Crystal; Space group; Case; Method; Remark; Result
zirconium titanate; P-4m2, tetragonal; pressurized to 4 GPa; GGA-PBEsol; -; volume 10.2 Å³/atom
antimony; R-3m, rhombohedral; initially P21/m; MS2; doubtful; density of states within about 0.4 eV of the Fermi level 0.462 states/eV per atom
Hf₂ZrSiSe₈; Amm2, orthorhombic; pressurized to 0.5 GPa; PBE+D3(BJ); -; "lattice constant a 5.220 Å; lattice constant b 7.418 Å; lattice constant c 15.06 Å; density 6.310 g/cm³; mean distance to the nearest neighbour 2.516 Å; shortest distance from Hf to its first shell of neighbours 2.542 Å"
Cd₄Se₃Te; Pmm2, orthorhombic; -; DFT-LDA; -; calculated band gap 0.17 eV